{"compound": "tetragonal Mg₂₂Li₂N₇F₂₅", "space_group": "P4/mmm", "method": "r²SCAN", "net magnetization [μ_B/atom]": 0.00}
{"compound": "trigonal HfBaGe₃O₉", "space_group": "P321", "method": "r²SCAN", "net magnetization [μ_B/atom]": 0.00}
{"compound": "NdBN2", "space_group": "R-3c", "system": "(0001) surface", "method": "r²SCAN", "surface energy per unit area [J m⁻²]": 1.43}
{"compound": "CuInHfS3", "space_group": "Cmcm", "method": "r²SCAN+rVV10", "elastic shear modulus [GPa]": 29, "Young's modulus E [GPa]": 73}
{"compound": "orthorhombic TaCu₇LaBa₁₆Te₇O₄₈", "space_group": "Cmmm", "method": "r²SCAN", "formation enthalpy [eV per atom]": -2.16}
{"compound": "orthorhombic V₂Mg₃O₈", "space_group": "Cmce", "method": "r²SCAN+U", "net magnetization [μ_B/atom]": 0.00}
{"compound": "orthorhombic HfCs₂O₃", "space_group": "Cmce", "method": "HSE", "net magnetization [μ_B/atom]": 0.00}
{"compound": "Cs2RbTeF", "space_group": "Imma", "system": "(001) surface", "method": "r²SCAN", "surface energy per unit area [J m⁻²]": 0.21}
{"compound": "tetragonal Nb₂K₃O₆F", "space_group": "I4/mmm", "method": "r²SCAN", "energy relative to the most stable decomposition products [meV per atom]": 8}
{"compound": "tetragonal CdGeN₂", "space_group": "I4̄2d", "method": "r²SCAN", "shallow-donor binding energy in the hydrogenic effective-mass approximation [meV]": 15.0, "effective Bohr radius of a hydrogenic donor [Å]": 41.0, "effective static dielectric constant seen by a point charge": 11.7}
{"compound": "orthorhombic CdHg₈PbTl₂Rb₄S₁₆", "space_group": "F222", "method": "HSE", "calculated band gap [eV]": 1.63}
{"compound": "monoclinic BiSn₂Ir₃VTaZr", "space_group": "Cm", "method": "r²SCAN", "volume per atom [Å³ per atom]": 20.2}